Simulation summary

- aqueous-phase Ge–H bond breaking induced by OH⁻ in the GeH(SiH₃)F–H cluster representing SiGe, 3 further explicit waters, etchant at 1 mol/L, associative path: r²SCAN-D4/SMD//B3LYP-D4 (remark: this method missed its lab check; ωB97M-V's barriers for Ge and SiGe are far above those from measured etch rates) ΔG‡ at 25 °C (maximum rise in G from the reactants or any prior minimum) 87.0 kJ/mol, common logarithm of the transition-state theory (TST) rate per bond per second in 1 molar etchant at 25 °C -2.4
- fcc Cu Σ5 (310)[001] symmetric tilt grain boundary with Co segregant, substituting for Cu, 4.95 solute atoms per nm²: LDA + Landauer transport (remark: the same calculation in r2SCAN missed its lab check on pure metals' clean boundaries; the functionals differ widely on the added resistance; what a magnetic solute adds depends strongly on the functional) increase in resistance-area product over the clean boundary 0.286 fΩ m², areal resistance 0.435 fΩ m², mean electron reflection probability 33.3 %, Landauer conductance per unit area 0.7660 ×10¹⁵ S/m²
- amorphous InGaZnO4 of low density (5.53 g/cm³), In atom (bonded to 4 O at 2.03 to 2.08 Å), defect-free, quenched sample 6: LAK on r²SCAN geometries (remark: such values missed their lab check, which had only other elements; a learned potential made the glass) ¹¹⁵In nuclear quadrupole coupling constant (C_Q) -184 MHz
- O₂ interstitial in amorphous In-Zn oxide with a cation ratio of In:Zn = 2:1, at a site beside a void where it rests at charge 0 as a triplet O2 molecule, with O bonded to Zn at 2.20 Å, and O bonded to Zn at 2.22 Å: HISS (remark: a learned potential made the glass; not checked against measurements, and a related check on crystals missed; one site in one model; includes a lasting rearrangement of the glass) effective correlation energy U_eff 0.15 eV
- gas-phase reaction SeCl(OEt) → SeCl + OEt: PBE0-D3(BJ) (remark: not checked against measurements) bond dissociation energy at 298 K (as an enthalpy) 217.2 kJ/mol, ΔS of reaction at T = 298 K and p = 1 bar 165 J/(mol K)
- gas-phase reaction TaF(OH)⁻ → Ta(OH)⁻ + F: ωB97M-V//ωB97X-D3(BJ) (remark: not checked against measurements; a ground state's spin is unsure) ΔE_diss(0 K) 7.24 eV
- amorphous ternary oxide containing indium and gallium in a mole ratio of 2 to 1, Ga atom (bonded to 4 O; to 5 O without the defect; 2.72 Å from the defect) at interstitial H (charge -1; as a hydroxyl; nearest metals Ga at 2.3 Å, In at 2.6 Å, Ga at 2.7 Å, In at 3.0 Å and Ga at 3.5 Å): DFT (r2SCAN) (remark: not checked against measurements; a learned potential made the glass; it may ionize in a larger cell; metals trap two of the electrons, and in HSE06 such forms are almost never as stable as charge +1; includes a lasting rearrangement of the glass; without the cell's charged background, about 0.2 eV higher per unit of positive charge; with the core hole its sign may differ) ΔEB(Ga 1s, initial state) with respect to the pristine-film Ga average 0.22 eV, initial-state chemical shift of the Ga 1s XPS binding energy from the same atom's defect-free value -0.10 eV
- gas-phase reaction SnF4 + NH3 → SnF3(NH2) + HF: CCSD(T)//PBE0-D3(BJ) (remark: not checked against measurements; the saddle lies below the separated products; the reactants first form a complex; the barrier from the reactants' complex may be much higher) one-step barrier height in enthalpy at 298 K with respect to the free reactants -4.6 kJ/mol
- neutral aqueous hydrolysis of MoO₂(OH)–OMoO₂OH (a cluster mimicking MoO₃) at the Mo–O bond, 3 further explicit waters, in pure water, hydrolysis: PBE0-D3(BJ)/SMD//B3LYP-D4 (remark: this method missed its lab check; the change with temperature is unreliable; rough, as its top isn't a saddle; the metal has fewer neighbors than in many solids, so may react far more easily than its film; the metal may hold too few waters; ωB97M-V's barriers on metals are below measured ones; forms with a further bridge, which can be much lower, were left out) log₁₀(k_TST/s⁻¹) per bond (pure H₂O, 80 °C) 9.2, log₁₀(k_TST/s⁻¹) per bond (pure H₂O, 160 °C) 8.4
- amorphous In-Ga-Zn oxide (In:Ga:Zn = 4:1:1), O atom (bonded to 2 In and 2 Ga; 2.84 Å from the defect) at an O vacancy holding one H (charge +1; as H on metal; the missing O was bonded to 2 In and 2 Ga; nearest metals Ga at 1.8 Å, Ga at 2.0 Å, In at 2.3 Å, In at 2.4 Å and Ga at 3.4 Å): DFT (r2SCAN) (remark: such values missed their lab check; a learned potential made the glass) C_Q(¹⁷O) -2.40 MHz, quadrupolar asymmetry parameter ηQ 0.59
- gas-phase reaction AlEt3(thf) → AlEt3 + THF, thf: tetrahydrofuran: CCSD(T)//PBE0-D3(BJ) bond dissociation energy at 298 K (as an enthalpy) 100.7 kJ/mol
- reaction cyclo[C(CH2CH3)CH2CH2CHCH]* → EtCpH* + H* on Si-terminated CoSi2(111), EtCpH: 1-ethylcyclopentadiene: harmonic transition-state theory on rev-vdW-DF2 (remark: this method missed its lab check on barriers) log₁₀ of the forward rate constant kf (s⁻¹) at 200 °C 5.4, log₁₀ of the forward rate constant kf (s⁻¹) at 300 °C 6.8, log₁₀ of the forward rate constant kf (s⁻¹) at 400 °C 7.7, 300 °C reverse rate constant per site at unit coverages, log10(k/s⁻¹) 8.2
- the aqueous cleavage of the Sb-O bond of Sb(OH)2-OSb(OH)2 (a cluster model of the native oxide of a III-V compound of Sb) by HCl, 3 further explicit waters, etchant at 1 mol/L, its parts already together, associative path: ωB97M-V/SMD//B3LYP-D4 (remark: this method missed its lab check) ΔG(separated reactants → reactant complex) at 25 °C 0.4 kJ/mol, relative Gibbs energy of intermediate 1 (adduct, 25 °C, separated reactants = 0) 9.4 kJ/mol, Gibbs energy ΔG of transition state 2 (transfer of hydrogen) relative to the infinitely separated reactants at 25 °C 12.5 kJ/mol, G_rel of intermediate 2 (adduct, 25 °C, reference: reactants at infinite separation) -9.8 kJ/mol, Gibbs energy ΔG of the post-reactive complex relative to the reactants at infinite separation (25 °C) -7.0 kJ/mol
- pair of neutral Cu and Lu atoms in vacuum, lowest electronic state found, the interaction energy over the bare nuclei's repulsion: scalar-relativistic r²SCAN (remark: not checked against measurements) screening function χ at an internuclear separation of 0.35 Å 0.0869, screening function χ at an internuclear separation of 0.4 Å 0.0667, screening function χ at an internuclear separation of 0.45 Å 0.0521, screening function χ at an internuclear separation of 0.5 Å 0.0413, screening function χ at an internuclear separation of 0.6 Å 0.0265, screening function χ at an internuclear separation of 0.7 Å 0.0168
- cleavage of hydrogen from surface-bound SiH₃Cl, with SiH₂Cl and H both staying adsorbed, on tetragonal MoSi₂(112) terminated by silicon: optB88-vdW//rev-vdW-DF2 (remark: the same calculation in rev-vdW-DF2 missed its lab check) barrier height from the adsorbed reactant to the transition state 0.41 eV, transition-state energy relative to the gas-phase reactant 0.01 eV
- amorphous ternary oxide containing indium and zinc in a mole ratio of 1 to 3, O atom (bonded to 1 In and 3 Zn; 3.51 Å from the defect) (the lower in coupling of 2 such) at an O vacancy (charge +2; the missing O was bonded to 2 In and 2 Zn; nearest metals Zn at 1.8 Å, Zn at 2.4 Å, In at 2.6 Å, Zn at 2.6 Å and In at 2.7 Å): DFT (r2SCAN) (remark: such values missed their lab check; a learned potential made the glass) C_Q(¹⁷O) -2.39 MHz, quadrupolar asymmetry parameter ηQ 0.83
- diamond cubic Si (space group Fd-3m), N-S pair (N_{Si}–S_{Si}), charge 0, C3v symmetry, local vibrational mode: the only one, 2-fold degenerate: DFT (r2SCAN) harmonic wavenumber ν̃ 673 cm^-1, vibrational wavenumber in the harmonic approximation using a cell with 64 sites and a single k point 667 cm^-1, harmonic vibrational frequency with the defect's ¹⁴N replaced by ¹⁵N 656 cm^-1
- clean RuAl(110) surface, N atom (bonded to O, and to Ru of the surface) of intact adsorbed NO, coverage 1.00 per nm²: PBEsol ΔSCF on r²SCAN+rVV10 geometries (remark: its lab check passed, but had no case like this; at best metastable, as a reacted form is lower) N 1s core-electron binding energy (CEBE) from EF on a scale anchored to one measured line 400.44 eV
- the gas-phase reaction GaMe2(NEt2) → GaMe2 + NEt2: a collision-limit estimate on r²SCAN-D4//PBE0-D3(BJ) (remark: not checked against measurements) upper bound on log10(k∞/s⁻¹) at 200 °C -13.9, upper bound on log10(k∞/s⁻¹) at 300 °C -8.0, upper bound on log10(k∞/s⁻¹) at 400 °C -3.9
- bare TiN(100), reaction Hf(NMe2)4 → C8H23HfN4* + H* (by C-H scission, with the H going to the surface's N; Hf(NMe2)4 = tetrakis(dimethylamido)hafnium), 1.16 nm² cell, gas at 10 Pa: transition-state theory on r²SCAN+rVV10 (remark: this method missed its lab check on sticking probabilities; crowded by its periodic images; the product can fall back, so it assumes a further step that takes 1 s; with estimated vibrations) log10 of the net rate per site in s⁻¹ at 150 °C, for this reaction in the absence of competing ones -13.1, log10 of the net rate per site in s⁻¹ at 250 °C, for this reaction in the absence of competing ones -10.9, log10 of the net rate per site in s⁻¹ at 350 °C, for this reaction in the absence of competing ones -9.4, log10 of the net rate per site in s⁻¹ at 450 °C, for this reaction in the absence of competing ones -8.4
- polar orthorhombic (Pca21) HfO2 with Ce on 12.5% of the cation sites, (111) film at -2% biaxial strain, one quasi-random Hf28Ce4O64 cell, single domain, axis 1 the long one and 3 along the polarization as counted from fluorite: r²SCAN+rVV10 (remark: not checked against measurements) stress-form piezoelectric constant (e33) -1.89 C/m², stress-form piezoelectric constant (e31) -1.15 C/m², stress-form piezoelectric constant (e32) -1.44 C/m², stress-form piezoelectric constant (e15) -0.07 C/m², stress-form piezoelectric constant (e24) 0.73 C/m²
- reactant complex of the gas-phase reaction MoH2Cp2 + Si(OH)(NH2)3 → MoH(OSi(NH2)3)Cp2 + H2, singlet; second reactant: a molecular model of a silanol on nitride; surface modeled: silicon nitride: ωB97M-V//ωB97X-D3(BJ) (remark: not checked against measurements) ΔH_298 with respect to the isolated reactants -36.9 kJ/mol
- neutral aqueous hydrolysis of Si(OH)₃–NHBH₂ (a cluster mimicking SiBN) at the Si–N bond, 3 further explicit waters, in pure water, an alternative to the lowest path found, direct path with no adduct: r²SCAN-D4/SMD//B3LYP-D4 (remark: this method missed its lab check; ωB97M-V's Si-N barriers are far below those from measured etch rates) ΔG‡ at 25 °C (maximum rise in G from the reactants or any prior minimum) 97.3 kJ/mol
- C₂H₅NO₂(aq) ⇌ H⁺(aq) + C₂H₄NO₂⁻(aq), ligand, in any protonation state: acetohydroxamate: ωB97M-V/SMD//B3LYP-D4 with 12 explicit outer waters (remark: the method's mean absolute error on like measurements is 1.1 log units) pK_a at 25 °C 7.6, standard free energy of reaction (ΔG°_r, 25 °C) 43.1 kJ/mol